* a-Te-Ge (48 at.% Ge, balance Te): r2SCAN+rVV10 (remark: a learned potential made the glass; this method failed its lab check; its conductivities tend to be low) kAF (T = 600 K) 0.178 W/m-K
* a-SiC₀.₄₀₆N₀.₁₅₆ (density 2.417 g/cm³): r2SCAN+rVV10 (remark: a learned potential made the glass; this method failed its lab check; its conductivities tend to be low) kAF (T = 600 K) 0.904 W/m-K